Simulation summary

crystal & space group & case & method & remark & energy difference ΔE with respect to the P1 arrangement having 32% dissimilar-atom pairs [meV atom⁻¹] \\
\hline
In$_2$Ga$_2$B$_4$AsP$_7$ & P1, #1 & P1 site ordering, fraction of unlike pairs = 17% & DFT (LDA) & doubtful: it includes the strain energy of another functional's geometry & 3.339 \\